Computed values

Q: What does DFT (LDA) give for CuFe7C2 (P4/mmm) (-1% isotropic strain within the (001) plane)?
A: The total magnetic moment per atom is 1.30 μB per atom.

Q: What does SevenNet-0 (machine-learned potential) give for Tl2CO3 (C2/m) ((010) in-plane biaxial strain of +4.5%, no out-of-plane cell relaxation) (remark: doubtful: it relaxed to a cell whose proportions differ from the given one's by over 8%)?
A: The E_strain is 8.732 meV atom⁻¹ and the average in-plane stress (tensile positive) is 1.412 GPa.